When a neutral Zn vacancy in BaZnGa in P63/mmc (24-atom cell, from the pure elements) is calculated with r2SCAN+SOC, the formation energy is 0.9 eV.
We ran DFT-LDA on the neutral Co vacancy in Ca₃CoMnO₆ in No. 167 (cell size N_atoms = 44) (remark: doubtful: the moment doesn't fit the electron count, so bands are partly filled on this k-mesh) and found that its net spin moment of the cell is 22.56 μB and its largest spin moment on one atom is 2.701 μB.
We ran hybrid DFT (HSE06) on BaSrCa2Bi2S in Fmm2 and found that its volume is 35 Å³ per atom.
When Ru-site Mn in RuZnSn₄ in No. 140 (substitution level 1/4) is calculated with hybrid DFT (HSE06), the substitution energy is 3.3 eV.
We ran HSEsol on a Hf₃RhPd₂Al₃(101̄0) slab in No. 189 (18.6 Å thick film) and found that its work function is 4.0 eV.
We ran DFT (r2SCAN) on BeAg₂SnTe₄ in No. 121 (remark: doubtful: the average over energy may be far from the value at the Fermi level itself, and can even change the other way) and found that its density of states within about 0.4 eV of the Fermi level is 0.185 states/eV per atom.
We ran HISS on neutral O at an interstitial site in HfPt₈ in No. 139 (cell size N_atoms = 27) and found that its density of states within about 0.4 eV of the Fermi level is 0.664 states/eV per atom.
When a MgZrRh(001) slab in No. 62 (16.3 Å thick film) is calculated with r2SCAN+rVV10 (remark: doubtful: it includes the strain energy of another functional's geometry), the surface energy is 2.1 J/m².